First-principles data

We ran transition-state theory on r²SCAN+rVV10 on a lone Nb adatom on stepped Au(111) at the B step (triangular microfacet) (remark: this method missed its lab check on barriers) and found that its terrace hopping rate per path at 25 °C is 5.4e+09 s⁻¹, its terrace hopping rate per path at 100 °C is 1.8e+10 s⁻¹ and its terrace hopping rate per path at 250 °C is 7.4e+10 s⁻¹. When one Ta adatom at the A step of Pd(111), the step with a square microfacet is calculated with transition-state theory on RPBE with PBEsol's prefactor (remark: the same calculation in r2SCAN+rVV10 missed its lab check on barriers; the adatom is metastable, as it's lower once it enters or rearranges the surface; the slab's magnetism may be an artefact; the prefactor is assumed, and may be tenfold off), the terrace hopping rate per path at 25 °C is 4.8e+09 s⁻¹, the terrace hopping rate per path at 100 °C is 1.8e+10 s⁻¹ and the terrace hopping rate per path at 250 °C is 7.8e+10 s⁻¹.